## tetragonal CuAl3N2S2 (P-4m2)
LAK results
remark: doubtful
directionally averaged hole effective mass (harmonic mean): 1.749 m0

## monoclinic Rb2Li2SnO4 (C2/m)
optB88-vdW results
directionally averaged hole effective mass (harmonic mean): 2.189 m0

## cubic BeZn3S4 (P-43m)
MGGAC results
directionally averaged hole effective mass (harmonic mean): 0.521 m0

## rhombohedral ordered In0.2Al0.8P0.6As0.4 (R3m)
r2SCAN+D3(BJ) results
directionally averaged hole effective mass (harmonic mean): 0.354 m0

## monoclinic In3AsS3 (Cm)
r2SCAN+D4 results
remark: doubtful
directionally averaged hole effective mass (harmonic mean): 0.704 m0

## monoclinic Cu2CdSiSTe2Se (Cm)
r2SCAN results
remark: doubtful
directionally averaged hole effective mass (harmonic mean): 0.331 m0

## monoclinic ordered BiTa0.5Nb0.5O4 (C2)
r2SCAN results
directionally averaged hole effective mass (harmonic mean): 0.719 m0
max. Γ phonon freq. (computed cell): 762.0 cm⁻¹
mixing energy relative to BiNbO4 and BiTaO4 in the C2/c structure: 1.085 meV/atom

## LaHTe2 (P21/m)
BLYP results
remark: doubtful
directionally averaged hole effective mass (harmonic mean): 0.991 m0